DFT results

Si dangling bond (backed by three O) with As in place of the Si near the interface of SiO2 on Si0.75Ge0.25(001) strained to Si, 3.6 Å into the amorphous SiO2 from interface 2 by HSE (remark: one site in one model; not checked against measurements) => passivation reaction energy (negative if exothermic) exchanging atoms with grey As and Si (Fermi level at mid-gap of Si0.75Ge0.25) 1.78 eV
a Si dangling bond (backed by two Si and one O) with As in place of the Si near the interface of HfO2 on Si(001), 0.6 Å into the Si from interface 2, the lower (001) face of Si against HfO2 by HSE (remark: one site in one model; not checked against measurements) => passivation reaction energy (negative if exothermic) exchanging atoms with grey As and Si (Fermi level at mid-gap of Si) -0.11 eV